{"compound": "rhombohedral Zn₄SeS₃", "space_group": "R3m", "method": "DFT (r2SCAN)", "average electron effective mass [m_e]": 0.19}